r2SCAN meta-GGA run on Mg6Ga8Al intermetallic (R-3, rhombohedral) finished: density of electronic states at εF = 0.39 per eV per atom